First-principles data

Experiment gives unstrained Nb2O5 (orthorhombic, Pbam) a band gap of 3.5 eV. With r²SCAN, we obtain for M-niobia (under uniaxial strain of +1% in the [110] direction) a calculated minimum vertical band gap of 2.474 eV.
With rSCAN, we obtain for Zn$_{2}$CdSe$_{3}$ (P3m1, trigonal) (in the unit cell of CdZn$_{2}$S$_{3}$) a calculated minimum vertical band gap of 1.756 eV.